KLuMg(CN2)F4 [Pnma] by DFT-HSE06 -> calculated direct band gap 5.84 eV
KNbOCl4 [C2] by DFT-HSE06 -> calculated direct band gap 3.69 eV
KBeSb [P4/nmm] by DFT-HSE06 -> calculated direct band gap 0.60 eV, density ρ 3.66 g/cm^3, energy relative to competing phases 102 meV/atom
AgAlO2 [Pna21] by DFT-HSE06 -> calculated direct band gap 2.64 eV